adsorbate-free Ta(110), band of the C-H stretch of CH bonded to two C and Ru (5 modes per cell) at the reacting site after the step RuCp2 → Ru(C5H5)* + C5H5*, 1.2 nm² cell by rev-vdW-DF2 (remark: the product may have lower forms) → mean length of the bonds involved in the stretch 1.089 angstrom
adsorbate-free W(110), band of the symmetric Mo-F stretch of F bonded to Mo and W (mixed with the W-F stretch of F bonded to Mo and W; one mode per cell) at the reacting site after the step MoF6 → MoF5* + F*, 1.1 nm² cell by PBEsol (remark: the product may have lower forms) → mean length of the bonds involved in the stretch 2.039 angstrom
hydroxylated monoclinic HfO2(-111) slab carrying 2.3 bridging and 2.3 terminal OH groups per square nanometer, band of the antisymmetric C-H stretch of CH3 bonded to C (3 modes per cell) at the reacting site after the step O-H* + AlEt3 → O-AlEt2* + C2H6, 1.3 nm² cell by r2SCAN+rVV10 (remark: the product may have lower forms) → mean length of the bonds involved in the stretch 1.096 angstrom, Cartesian spring constant between the bonded atoms along the internuclear axis 29.0 eV/Å²
AlN(10-10), with one OH on each top Al and one H on each top N, band of the antisymmetric N-C stretch of CH3 bonded to N (3 modes per cell) at the reacting site after the step O-H* + Hf(NMe2)4 → O-Hf(NMe2)3* + HNMe2, 0.9 nm² cell by rev-vdW-DF2 (remark: the product may have lower forms) → mean length of the bonds involved in the stretch 1.452 angstrom